Formula; Space group; Case; Functional; Calculated band-gap energy [eV]
LaRh2Zn3; P6/mmm; +2% uniaxial strain along [1-100]; DFT-HSE06; 0.00
Zr₂TiC₃; Immm; -; DFT-HSE06; 0.00